Within binary-encounter-Bethe (BEB) theory on Hartree-Fock orbitals with an ωB97M-V threshold, gaseous CrO2H2 (name: dihydridodioxochromium) (remark: not checked against measurements; its ionization threshold is unsure) is found to have an electron-impact TICS at 15 eV of 0.250 Å². the HCOOH/GaN(10-10) adsorption system with a bare substrate (coverage 1.01 per nm², intact) was studied in r2SCAN+rVV10 (remark: not checked against measurements; at best metastable, as a reacted form is lower in r2SCAN+rVV10), where its ΔE_ads (negative means binding) equals -1.79 eV. Within DD-PBE0, a substitutional fluorine impurity (F_O) in low-density (4.75 g cm⁻³) amorphous InGaZnO4 (at an O site originally bonded to Ga at 1.83 Å, Ga at 1.85 Å, Zn at 1.90 Å) (remark: a learned potential made the glass; not checked against measurements; one site in one model) is found to have a Fermi level, counted upwards from the conduction band minimum, at which the ion takes two electrons and parts into a neutral O vacancy and a distant ion (charge +1) of -0.10 eV. As_Si–Sb_Si in Si (net spin 1 μB at charge +1 and 0 μB at charge 0) was studied in HSE06 (remark: it has rearranged away from the named sites; the pair isn't bound at some charges), where its E(+/0) - E_VBM equals 0.84 eV and its E_CBM - E(+/0) equals 0.30 eV. The etch step *HfF4 + HCl(g) → *HfF4-Cl + H (on 1 O), where Cl is shared with Hf (HCl splitting its H-Cl bond) on non-crystalline HfO2 with 6.7 F atoms per square nanometre (at a site where one Hf atom starts bonded to O at 1.96, O at 2.03, O at 2.03, F at 2.16, F at 2.18, F at 2.25, F at 2.43 Å, 1.19 nm² cell) was studied in r2SCAN+rVV10 (remark: one patch of a glass that a learned potential made; one site of one small amorphous model; the saddle covers only a later part of the step; the saddle may be that of another motion; the surface is metastable, as it has a lower form), where its Hf-Cl separation at the saddle point (bond formed in the reaction) equals 4.40 Å, its Cl-H separation at the saddle point (bond broken in the reaction) equals 2.14 Å and its lower limit of the imaginary vibrational frequency at the transition state equals 83 cm-1. V_In–V_O in bixbyite In2O3 in Ia-3 (on the In site with 6 O neighbours at a mean 2.19 Å, net spin 1 μB at charge 0 and 0 μB at charge -1) was studied in HISS (remark: one charge is never the lowest (negative U); such values missed their lab check), where its vertical transition energy for radiative electron capture, initial charge state 0 equals 0.27 eV and its vertical photoionization energy for electron emission from charge state -1 equals 2.88 eV. Within HSE06 ΔSCF on r2SCAN+rVV10 geometries, a Co atom (bonded to 4 C and Co) of intact adsorbed dicobalt hexacarbonyl tert-butylacetylene on bare (0001) face of beta-Si3N4 (coverage 0.67 per nm²) (remark: its lab check passed, but had no case like this; the surface is metastable, as it has a lower form; partly dissociated, with a bond stretched by over 18%; its calibration, in a metal, may not carry over; at best metastable, as a reacted form is lower; a bond of the surface opens; less sure for a transition metal in a compound) is found to have a binding energy Eb of the cobalt 2p3/2 level with respect to the vacuum level of the surface without adsorbates (calibrated to one measured line) of 786.42 eV. Vacancy-mediated vanadium diffusion in Ni2Al3 in P-3m1 (on Al's site, paired with a vacancy of Al, rich limits set by the pure elements or spontaneous vacancies, ignoring other compounds) was studied in r2SCAN (remark: this method missed its lab check; an upper bound; diffusion in real samples may be far faster), where its activation energy of diffusion with equilibrium vacancies, Ni-rich equals 2.83 eV and its activation energy of diffusion with equilibrium vacancies, Al-rich equals 3.89 eV. The reaction Hf(NH2)* + 3 F* → Hf vacancy + HfF3(NH2)(g) at a top Hf atom (originally bonded to 6 F) on HfF4 (100) surface (1.52 nm² cell) was studied in RPBE//r2SCAN+rVV10 (remark: not checked against measurements), where its desorption energy of the etching product equals 1.15 eV. Si dangling bond back-bonded to two Si and one O near the HfO2/Si(001) interface (0.6 Å into the Si from interface 2, the lower (001) face of Si against HfO2, total charge -1, reaction: Si-H → H in one of that atom's back bonds) was studied in r2SCAN + harmonic transition-state theory (remark: one path at one site in one model; a carrier stays in the bands, so the reacting atoms have another charge; only H's modes are counted; no tunnelling; the same calculation in HSE06 missed its lab check), where its deuterium kinetic isotope effect (kH/kD) on the forward rate constant at 125 °C equals 1.9 and its deuterium kinetic isotope effect (kH/kD) on the forward rate constant at 400 °C equals 1.6. Within BEEF-vdW + harmonic transition-state theory on rescaled rev-vdW-DF2 geometries and vibrations, inward diffusion of H at the Ru(10-11) surface (the most weakly bound atom of an adsorbed layer of 10.6 H atoms/nm² (7 per cell), with the others left on the surface, from its most stable site up to 2.15 Å deep to that 2.15 to 4.3 Å deep, no tunneling) (remark: not checked against measurements) is found to have a log₁₀ k (T = 200 °C, k in s⁻¹) of 5.3, a log₁₀ k (T = 300 °C, k in s⁻¹) of 6.6 and a log₁₀ k (T = 400 °C, k in s⁻¹) of 7.6. Within r2SCAN + transition-state theory with a kT/h prefactor, a near-interface Si dangling bond backed by three O, SiO2 on Si(001) (3.1 Å into the amorphous SiO2 from interface 1, total charge 0, reaction: Si• + HF → Si-F + H) (remark: one path at one site in one model; the products have a lower arrangement; not checked against measurements) is found to have a base-10 logarithm of the reverse rate constant (s⁻¹) including zero-point energy at 125 °C of -8.8 and a base-10 logarithm of the reverse rate constant (s⁻¹) including zero-point energy at 400 °C of 0.3. An ordered monolayer of the thiol C12H23F3S (R-SH → RS* + ½ H2, R = 12,12,12-trifluorododecyl) on bare TiN(100) was studied in BEEF-vdW on rev-vdW-DF2 geometries (remark: this kind of calculation missed its lab check), where its packing density with the lowest energy per molecule among 3.2, 3.74 and 4.48 equals 3.20 molecules/nm². An O atom (bonded to 1 In and 3 Zn; 2.67 Å from the defect) at interstitial H (charge -1; as H on metal; nearest metals Zn at 1.6 Å, Zn at 1.7 Å, Zn at 2.4 Å, Zn at 2.5 Å and In at 3.1 Å) in amorphous InZnO_x (In/Zn = 1/5) was studied in HSE06 on r2SCAN geometries (remark: such values missed their lab check; a learned potential made the glass; usually not the lowest form at this charge), where its C_Q (e²qQ/h) of ¹⁷O equals 2.95 MHz. An Al atom (bonded to 3 C, and to O of the surface) of intact adsorbed AlMe3 on 4H-SiC(0001) with a monolayer of OH (one on each top Si site) (coverage 1.02 per nm²) was studied in HSE06 ΔSCF on r2SCAN+rVV10 geometries (remark: not checked against measurements; an idealized termination), where its Al 2p3/2 BE shift from Al bound to 3 C in gas-phase TMA equals -2.17 eV. B_Si–O_i in zinc-blende SiGe (an ordered alloy, charge -1, C1 but nearly Cs symmetry, atom: the defect's O, with 1 Si and 1 Ge as neighbours) was studied in r2SCAN (remark: the structure may be metastable in r2SCAN), where its valence angle ∠(Si–O–Ge) equals 147 deg.